First-principles data

formula, space group, method, result
UMnAsN, P4/nmm, r²SCAN, arsenic 4s occupation number per atom 1.6; occupied As 4s band center relative to the Fermi level -11.61 eV; arsenic 4p occupation number per atom 4.0; occupied As 4p band center relative to the Fermi level -3.48 eV; nitrogen 2p occupation number per atom 3.7; occupied N 2p band center relative to the Fermi level -3.77 eV
SrCa2MgAg4, R-3m, r²SCAN, mean atomic volume 24.9 Å^3/atom
In6AuLa, P4/mmm, r²SCAN, energy width ΔE of the hyperbolic window 0.00 eV; average interband ε₂ between 800 and 2500 nm 44
Bi2Ba4S, C2/m, r2SCAN+rVV10, electric field gradient V_zz at Bi 19.9 ×10²¹ V/m²; EFG asymmetry parameter η at the Bi site 0.16; size of the Bi NMR quadrupolar coupling C_Q 203 MHz; maximum bismuth nuclear quadrupole resonance (NQR) frequency 33.8 MHz; electric field gradient V_zz at S -2.04 ×10²¹ V/m²; EFG asymmetry parameter η at the S site 0.24